Simulation summary

* Cu2HgSiTe3Se [Cm]: r²SCAN+rVV10 minimum silicon–selenium bond distance d_min 2.32 Å, minimum copper–selenium bond distance d_min 2.41 Å, minimum silicon–tellurium bond distance d_min 2.54 Å, minimum mercury–selenium bond distance d_min 2.77 Å
* monoclinic Pd(SO4)2 [#12]: r²SCAN+rVV10 minimum sulfur–oxygen bond distance d_min 1.42 Å, minimum palladium–oxygen bond distance d_min 2.00 Å
* cubic Ga4As3P [#215]: r2SCAN meta-GGA minimum gallium–phosphorus bond distance d_min 2.39 Å, minimum gallium–arsenic bond distance d_min 2.44 Å
* tetragonal DyGa6 [#125]: r2SCAN meta-GGA minimum Ga–Ga interatomic distance 2.42 Å, minimum dysprosium–gallium bond distance d_min 3.05 Å
* rhombohedral KPt2Se3 [#166]: r²SCAN+rVV10 minimum platinum–selenium bond distance d_min 2.45 Å, minimum potassium–platinum bond distance d_min 3.30 Å
* SmBi2O4Br [P4/mmm]: r2SCAN meta-GGA minimum bismuth–oxygen bond distance d_min 2.24 Å, minimum samarium–oxygen bond distance d_min 2.43 Å, minimum bismuth–bromine bond distance d_min 3.50 Å
* monoclinic La2AgP2O [#12]: r2SCAN meta-GGA minimum P–P interatomic distance 2.21 Å, minimum lanthanum–oxygen bond distance d_min 2.41 Å, minimum silver–phosphorus bond distance d_min 2.47 Å
* trigonal BiPdSbO6 [#149]: r2SCAN meta-GGA minimum antimony–oxygen bond distance d_min 1.99 Å, minimum palladium–oxygen bond distance d_min 2.00 Å, minimum bismuth–oxygen bond distance d_min 2.37 Å
* Mg3HgSe4 [P-43m]: r²SCAN+rVV10 minimum magnesium–selenium bond distance d_min 2.56 Å, minimum mercury–selenium bond distance d_min 2.67 Å
* orthorhombic MgNiSnO4 [#74]: r²SCAN+U minimum magnesium–oxygen bond distance d_min 1.99 Å, minimum tin–oxygen bond distance d_min 2.03 Å, minimum nickel–oxygen bond distance d_min 2.09 Å
* CaZn3O4 [Cm]: r2SCAN meta-GGA minimum zinc–oxygen bond distance d_min 1.93 Å, minimum calcium–oxygen bond distance d_min 2.14 Å
* rhombohedral Li6UO6 [#166]: r2SCAN meta-GGA minimum lithium–oxygen bond distance d_min 1.94 Å, minimum uranium–oxygen bond distance d_min 2.09 Å
* Ba3Tm4O9 [R32]: r2SCAN meta-GGA minimum thulium–oxygen bond distance d_min 2.17 Å, minimum barium–oxygen bond distance d_min 2.69 Å
* Zn2GeO4 [R-3]: r2SCAN meta-GGA minimum germanium–oxygen bond distance d_min 1.75 Å, minimum zinc–oxygen bond distance d_min 1.94 Å
* orthorhombic BiTaO4 [#30]: r2SCAN meta-GGA minimum tantalum–oxygen bond distance d_min 1.90 Å, minimum bismuth–oxygen bond distance d_min 2.23 Å
* trigonal SrCa2P2 [#164]: r²SCAN+rVV10 minimum calcium–phosphorus bond distance d_min 2.83 Å, minimum strontium–phosphorus bond distance d_min 3.26 Å
* Ba3CoO5 [I4/mcm]: r²SCAN+U minimum cobalt–oxygen bond distance d_min 1.79 Å, minimum barium–oxygen bond distance d_min 2.64 Å
* tetragonal BaMgAsF [#129]: r2SCAN meta-GGA minimum barium–fluorine bond distance d_min 2.65 Å, minimum magnesium–arsenic bond distance d_min 2.68 Å
* La2BiInO7 [Imma]: r2SCAN meta-GGA minimum bismuth–oxygen bond distance d_min 2.09 Å, minimum indium–oxygen bond distance d_min 2.16 Å, minimum lanthanum–oxygen bond distance d_min 2.34 Å
* hexagonal LaSiO3F [#190]: r2SCAN meta-GGA minimum silicon–oxygen bond distance d_min 1.59 Å, minimum lanthanum–fluorine bond distance d_min 2.43 Å
* tetragonal MgGaAlTe4 [#82]: r²SCAN+rVV10 minimum aluminum–tellurium bond distance d_min 2.63 Å, minimum gallium–tellurium bond distance d_min 2.63 Å, minimum magnesium–tellurium bond distance d_min 2.80 Å
* tetragonal SrAu2S2 [#141]: r²SCAN+rVV10 minimum gold–sulfur bond distance d_min 2.32 Å, minimum strontium–sulfur bond distance d_min 2.99 Å
* monoclinic Ti3O5 [#12]: r²SCAN+U minimum titanium–oxygen bond distance d_min 1.81 Å
* tetragonal Ba3Tm2O5Cl2 [#139]: r2SCAN meta-GGA minimum thulium–oxygen bond distance d_min 2.08 Å, minimum barium–oxygen bond distance d_min 2.73 Å, minimum thulium–chlorine bond distance d_min 2.98 Å